Computed values

We ran MS2 on TaNbCo6 (P4/mmm) and found that its density of electronic states g(E) within roughly 0.4 eV on either side of the Fermi level is 0.623 states/eV per atom.